compound	symmetry	method	conductivity-to-relaxation-time ratio (undoped, a direction, 600 K) [×10¹⁸ per Ω m s]	conductivity-to-relaxation-time ratio (undoped, a direction, 900 K) [×10¹⁸ per Ω m s]	c-axis electrical conductivity per relaxation time σ/τ of the undoped material at 600 K [×10¹⁸ per Ω m s]	c-axis electrical conductivity per relaxation time σ/τ of the undoped material at 900 K [×10¹⁸ per Ω m s]
Sn2PdFeNb2	I-42d	HSE06+SOC	0.0052	0.13	0.0021	0.053